{"formula": "BaCdBiSb", "sg": "I4/mmm", "xc": "r2SCAN", "density [g cm⁻³]": 7.19, "energy above the convex hull of competing phases [meV atom⁻¹]": -2, "atomization energy per atom [eV/atom]": 2.72, "density of states at the Fermi level [per eV per atom]": 0.14}
{"formula": "phenacite-type Li₂WO₄", "xc": "HSE06", "theoretical electronic band gap [eV]": 6.89, "experiment": "optical gap = 3.5 eV (indirect-transition Tauc fit, Kubelka-Munk Tauc plot)"}
{"formula": "CeCuP", "sg": "P6₃/mmc", "xc": "r2SCAN", "largest atomic magnetic moment [μ_B]": 0.96, "unsigned degree of spin polarisation at E_F [%]": 0.0}
{"formula": "Tl₂MgO₄", "sg": "Fd3̄m", "xc": "r2SCAN", "E_f [eV/atom]": -1.32}
{"formula": "Y₂Tl₃Pb₃", "sg": "Pmmm", "xc": "r2SCAN", "average volume per atom [Å³/atom]": 27.6}
{"formula": "LaAu₂Ge₂", "sg": "I4/mmm", "xc": "r2SCAN", "G [GPa]": 37, "E [GPa]": 99}
{"formula": "PtSn₂O₆", "sg": "Pnnm", "xc": "r2SCAN", "theoretical electronic band gap [eV]": 2.23}
{"formula": "Ag₂TeO₄", "sg": "Cmmm", "xc": "r2SCAN", "density [g cm⁻³]": 6.04, "energy above the convex hull of competing phases [meV atom⁻¹]": 87, "atomization energy per atom [eV/atom]": 3.36}
{"formula": "NaSbSe₂", "sg": "C2/c", "xc": "HSEsol", "theoretical electronic band gap [eV]": 0.90, "experiment": "NaSbSe2 (Fm-3m): band gap = 1.3 eV (298 K, approximate)"}
{"formula": "KN₃", "sg": "P4/mmm", "xc": "PBEsol", "theoretical electronic band gap [eV]": 3.56}
{"formula": "LiV2F6", "sg": "R3", "xc": "r²SCAN+U", "ferromagnetic stabilization energy at fixed geometry [meV per magnetic atom]": 8.7, "Δ(E_↑↓ − E_↑↑) per 1% increase in cell volume [meV per magnetic atom]": -0.23, "excess volume ΔV/V of the FM configuration over the antiparallel configuration [%]": -0.11, "ferromagnetic moment size normalised to that in the antiparallel configuration": 1.00}
{"formula": "Cs₂NaInBr₆", "sg": "Fm3̄m", "xc": "HSE06", "theoretical electronic band gap [eV]": 3.06}